DFT results

a fit to the RPA's screening (on r2SCAN's bands) predicts that triclinic phosphorus trichloride (P-1) has an inverse screening length of 1.26 Å⁻¹.
a fit to the RPA's screening (on r2SCAN's bands) gives BaCd(N3)4 (I-42m) an inverse screening length of 1.13 Å⁻¹.